formula, space group, system, method, remark, result
manganese gallium vanadium selenide Mn3GaVSe8, R3m, -, PBEsol, doubtful, density of states within about 0.4 eV of the Fermi energy 0.460 states/eV per atom; spin polarization P close to the Fermi level -32.20 %; highest spin moment of any atom 2.097 μ_B
Y9Al3SO2, P-3m1, "uniaxial strain ∥ [0001]: +1.5%, transverse dimensions constant", HSE06, -, density of states within about 0.4 eV of the Fermi energy 0.574 states/eV per atom
Ti3TaMn4, Fmmm, -, r2SCAN, -, density of states within about 0.4 eV of the Fermi energy 1.044 states/eV per atom
aluminum telluride Al5Te6, C2/m, using the In5Te6 cell parameters, LDA, -, density of states within about 0.4 eV of the Fermi energy 0.310 states/eV per atom
TaTiIr10, Pmmm, -, WC, -, density of states within about 0.4 eV of the Fermi energy 0.765 states/eV per atom
yttrium iridium telluride Y7Ir2Te2, Imm2, "+1.5% (010) biaxial strain, out-of-plane dimension fixed", PBEsol, -, density of states within about 0.4 eV of the Fermi energy 0.828 states/eV per atom; energy relative to the unstrained structure 5.344 meV per atom; mean in-plane stress σ_∥ (positive = tensile) 2.297 GPa
niobium vanadium fluoride NbVF6, I4/mmm, ε_biax = +2% in the (110) plane, PBEsol, -, density of states within about 0.4 eV of the Fermi energy 0.532 states/eV per atom; highest spin moment of any atom 2.289 μ_B; energy relative to the unstrained structure 9.262 meV per atom; mean in-plane stress σ_∥ (positive = tensile) 4.664 GPa
intermetallic RhCo3Ni2Ga6, I4/mmm, ε_biax = +1.5% in the (110) plane, HSE06, -, density of states within about 0.4 eV of the Fermi energy 0.224 states/eV per atom; spin polarization P close to the Fermi level 5.89 %; highest spin moment of any atom 1.571 μ_B
palladium platinum selenide PdPt3Se8, R-3, ε_biax = +1.6% in the (0001) plane, r2SCAN+SOC, -, density of states within about 0.4 eV of the Fermi energy 0.622 states/eV per atom
yttrium niobium oxide Y6NbO12, R-3, -, PBEsol, -, density of states within about 0.4 eV of the Fermi energy 0.551 states/eV per atom
Re3WTe2S2Se4, Pm, -, M11-L, -, density of states within about 0.4 eV of the Fermi energy 0.245 states/eV per atom
tin cadmium selenide SnCd3Se4, Cmmm, -, r2SCAN, -, density of states within about 0.4 eV of the Fermi energy 0.138 states/eV per atom; energy relative to the I4/mmm ordering -0.652 meV per atom
iridium cobalt lead oxide IrCoPbO6, P-31m, -, mBEEF, -, density of states within about 0.4 eV of the Fermi energy 0.607 states/eV per atom; spin polarization P close to the Fermi level 19.21 %; highest spin moment of any atom 0.330 μ_B
Sr4Ir4Ga2PbGe, I4mm, -, PBEsol, -, density of states within about 0.4 eV of the Fermi energy 0.497 states/eV per atom
TaNb2MoW12, Fmmm, at 12 GPa, PBEsol, -, density of states within about 0.4 eV of the Fermi energy 0.425 states/eV per atom
titanium gallium nitride Ti3GaN2, P6_3/mmc, -, HSE06, -, density of states within about 0.4 eV of the Fermi energy 0.383 states/eV per atom
Na3Ag3Zn2NiO6, P31m, -, PBEsol, "doubtful: the average over energy may be far from the value at the Fermi level itself, and can even change the other way", density of states within about 0.4 eV of the Fermi energy 0.360 states/eV per atom
Co2Sn3, P-4c2, "+2% biaxial strain in the (001) plane, other dimensions held", PBEsol, -, density of states within about 0.4 eV of the Fermi energy 0.718 states/eV per atom; mean in-plane stress σ_∥ (positive = tensile) 5.142 GPa
copper tin antimonide CuSn2Sb3, Cm, ε_biax = +1% in the (001) plane, vdW-DF, -, density of states within about 0.4 eV of the Fermi energy 0.224 states/eV per atom
intermetallic Ni7PtSn8, P-3m1, "ε_[1-100] = -2.25%, uniaxial", HISS, -, density of states within about 0.4 eV of the Fermi energy 0.322 states/eV per atom; energy relative to the unstrained structure 3.189 meV per atom; uniaxial stress (tension positive) -2.513 GPa
silver aluminum sulfide Ag3AlS4, Pc, -, r2SCAN, -, density of states within about 0.4 eV of the Fermi energy 0.571 states/eV per atom; energy relative to the I-42m ordering 6.804 meV per atom
intermetallic ScNbRu, Pmmm, -, r2SCAN-L, -, density of states within about 0.4 eV of the Fermi energy 0.817 states/eV per atom
Y6As2Sb3Bi, C2/m, -, BEEF-vdW, -, density of states within about 0.4 eV of the Fermi energy 0.151 states/eV per atom
zirconium niobium palladium antimonide ZrNbPd12Sb2, I4/mmm, -, HSE06, -, density of states within about 0.4 eV of the Fermi energy 0.361 states/eV per atom